{"formula": "B2MnO16S4", "sg": "P21/c", "xc": "r2SCAN+U", "mean Bader basin volume V_Bader of Mn [Å3]": 10.2, "mean Bader basin volume V_Bader of B [Å3]": 1.1, "mean Bader basin volume V_Bader of S [Å3]": 3.6, "mean Bader basin volume V_Bader of O [Å3]": 15.6}
{"formula": "NaPt2Se3", "sg": "P-3m1", "xc": "DFT (r2SCAN)", "mean Bader basin volume V_Bader of Na [Å3]": 10.5, "mean Bader basin volume V_Bader of Pt [Å3]": 22.7, "mean Bader basin volume V_Bader of Se [Å3]": 27.3}
{"formula": "FeLaSi", "sg": "P4/nmm", "xc": "DFT (r2SCAN)", "mean Bader basin volume V_Bader of La [Å3]": 25.3, "mean Bader basin volume V_Bader of Fe [Å3]": 13.7, "mean Bader basin volume V_Bader of Si [Å3]": 23.0}
{"formula": "F9K3Zn2", "sg": "P-3m1", "xc": "DFT (r2SCAN)", "mean Bader basin volume V_Bader of K [Å3]": 18.1, "mean Bader basin volume V_Bader of Zn [Å3]": 7.3, "mean Bader basin volume V_Bader of F [Å3]": 14.4}